First-principles data

According to r2SCAN+rVV10 shifted to the HSE06 gap, monoclinic Sb2Se6TiTl2 (C2/m) has a computed energy difference ΔE (absorption onset minus band gap) of 0.09 eV, a lowest photon energy with direct absorption coefficient α_dir ≥ 10 μm⁻¹ of 1.18 eV, an absorption coefficient at 589 nm from direct transitions of 26 per μm and a theoretical maximum power conversion efficiency of a 0.5 μm thick solar cell from direct absorption of 29.6 %.